First-principles data

Fe3Zn5 (space group No. 123) by r²SCAN -> net spin moment 1.0 Bohr magnetons per atom
LuAgSn (space group P-62m) by r²SCAN -> net spin moment 0.0 Bohr magnetons per atom
monoclinic gadolinium sesquioxide (space group No. 12) by r²SCAN (remark: the magnetic order is undecided) -> net spin moment 0.0 Bohr magnetons per atom
Ba3Ga4O9 (space group P-1) by r2SCAN+rVV10 -> net spin moment 0.0 Bohr magnetons per atom
SrMg2N2 (space group No. 164) by HSE06 -> net spin moment 0.0 Bohr magnetons per atom
CaPd6Sn4 (space group R-3m) by r2SCAN+rVV10 -> net spin moment 0.0 Bohr magnetons per atom
thulium cobaltite (TmCoO3) (space group No. 62) by r2SCAN+U (remark: 4f moments left out) -> net spin moment 0.0 Bohr magnetons per atom
Rb3Ga2As2 (space group Immm) by vdW-DF-cx -> net spin moment 0.0 Bohr magnetons per atom
Li6Ni9FeO20 (space group No. 2) by r2SCAN+U -> net spin moment 0.0 Bohr magnetons per atom
CaLa2In3 (space group No. 164) by r²SCAN -> net spin moment 0.0 Bohr magnetons per atom
dicalcium lead tetraoxide (Ca2PbO4) (space group No. 55) by r2SCAN+rVV10 -> net spin moment 0.0 Bohr magnetons per atom
CaCu3S3 (space group No. 148) by r²SCAN -> net spin moment 0.0 Bohr magnetons per atom
PrFe4B4 (space group No. 86) by r²SCAN (remark: 4f moments left out) -> net spin moment 0.0 Bohr magnetons per atom
Hf2ON2 (space group No. 1) by r2SCANh -> net spin moment 0.0 Bohr magnetons per atom
HfTaC2 (space group R-3m) by r²SCAN -> net spin moment 0.0 Bohr magnetons per atom
Ho2Hg (space group No. 139) by rev-vdW-DF2 (remark: 4f moments left out) -> net spin moment 0.3 Bohr magnetons per atom
Sr2Al2Si3 (space group No. 12) by r²SCAN -> net spin moment 0.0 Bohr magnetons per atom
epsilon-lutetium sesquisulfide by PBE0 -> net spin moment 0.0 Bohr magnetons per atom
BaAgSF (space group No. 129) by r2SCAN+rVV10 -> net spin moment 0.0 Bohr magnetons per atom
Au2SnO3 (space group No. 19) by HSE06 -> net spin moment 0.0 Bohr magnetons per atom
Sc3SiN (space group No. 63) by r²SCAN (remark: the magnetic order is undecided) -> net spin moment 0.1 Bohr magnetons per atom
MoCr5 (space group No. 65) by r²SCAN -> net spin moment 0.0 Bohr magnetons per atom
BaMn2Si2O7 (space group No. 15) by r2SCAN+U -> net spin moment 0.0 Bohr magnetons per atom
Dy6Pt2O (space group No. 14) by r²SCAN (remark: 4f moments left out; the magnetic order is undecided) -> net spin moment 0.1 Bohr magnetons per atom